DFT results

[r2SCAN meta-GGA] FePt2Au in P4/mmm: bulk modulus B0 = 201 GPa
[r2SCAN meta-GGA] YIn intermetallic in Cmcm, #63: saturation magnetic polarisation Js = 0.042 T, spin polarization at the Fermi level = 34 %
[r2SCAN meta-GGA] La₂Pd₂Al intermetallic in C2/c, #15: dNN(Pd–Al) = 2.68 Å, dNN(La–Pd) = 3.03 Å
[r²SCAN+U] K2LiPuBr6 in P21/c: net magnetization = 0.50 μ_B/atom
[r2SCAN meta-GGA] Ba₄Pt₂Au₅ intermetallic in P2/m, #10: mean Bader charge on barium atoms = 1.35 e, mean Bader charge on platinum atoms = -0.91 e, mean Bader charge on gold atoms = -0.72 e
[r2SCAN meta-GGA] Ru3ZnAl4 in P4/mmm: ρ × λ (worst axis) = 24.5 ×10⁻¹⁶ Ω m²
[r2SCAN meta-GGA] Li₃MgHg₂ intermetallic in P-3m1, #164: ρ × λ (worst axis) = 16.8 ×10⁻¹⁶ Ω m²
[r²SCAN+rVV10] AcAgTeSe in R-3m, #166: theoretical Eg^dir = 1.55 eV, theoretical band gap including spin-orbit coupling = 1.32 eV
[r2SCAN meta-GGA] BiPdS (bismuth palladium sulfide) in P2₁3, #198: dNN(Pd–S) = 2.56 Å, dNN(Bi–S) = 2.64 Å
[r2SCAN meta-GGA] PbHF₃ in P2₁/m, #11: E_above_hull = 0.0 meV per atom, cohesive energy of the solid = 3.78 eV atom⁻¹, crystallographic density Dx = 7.04 g/cm3, ΔHf (incl. SOC) = -2.147 eV atom⁻¹
[r2SCAN meta-GGA] ordered Sr₁.₅Ca₁.₅Ag₂ in Amm2, #38: closest Ag–Ag contact distance = 2.86 Å, dNN(Ca–Ag) = 3.23 Å, dNN(Sr–Ag) = 3.36 Å
[r²SCAN+U+rVV10 shifted to the HSE06 gap] K₂PbCrCl₆ (potassium lead chromium chloride) in P-1, #2: static refractive index n(0) = 1.79, clamped-ion dielectric permittivity ε(∞) = 3.21, refractive index at 589 nm = 1.83, birefringence Δn at long wavelengths = 0.049, optical birefringence at 589 nm = 0.062, reciprocal dispersive power = 23
[r²SCAN+rVV10] La₃IrBiO (lanthanum iridium bismuth oxide) in P2₁/m, #11: absolute value of eQV_zz/h at the oxygen nucleus = 0.278 MHz, highest O NQR frequency = 0.079 MHz
[r2SCAN meta-GGA] Ba₃Au₂Zn₃ intermetallic in Cmcm, #63: width of the hyperbolic region = 0.00 eV, mean imaginary part of the interband dielectric function from 800 to 2500 nm = 40
[r2SCAN meta-GGA] Fe₂Ni₆Ir intermetallic in C2/m, #12: N(EF) including spin-orbit coupling = 0.80 per eV per atom, cohesive energy with SOC = 4.84 eV atom⁻¹
[r²SCAN+rVV10] potassium thioarsenate (K₃AsS₄) in Pnma, #62: dNN(As–S) = 2.17 Å, dNN(K–S) = 3.09 Å